Simulation summary

We ran DFT (r2SCAN) on CdMg4Se4Te (Imm2) and found that its lowest optical phonon frequency at Γ (imaginary shown as negative) is 37.22 cm^-1.